hafnium diselenide, freestanding sheet, under an in-plane biaxial strain of -0.8% by GGA-PBEsol (remark: without LO-TO splitting) => highest phonon wavenumber at q = 0 (without LO–TO splitting) 231 1/cm
AgBrClLi (P4/mmm, No. 123), (100) biaxial strain, ε = +2.4% by PBE+D3 (remark: without LO-TO splitting) => highest phonon wavenumber at q = 0 (without LO–TO splitting) 160 1/cm